formula	method	closest Rh separation at the energetically most favourable adsorption site [Å]	vertical distance above the outermost atom of the clean surface, at the minimum-energy site [Å]	Bader charge q in the most favorable site [e]	adatom local spin magnetic moment, magnitude, by Hirshfeld analysis at the energetically most favorable site [μB]
Al adatom on Rh(110)	PBEsol	2.43	1.14	1.32	0.00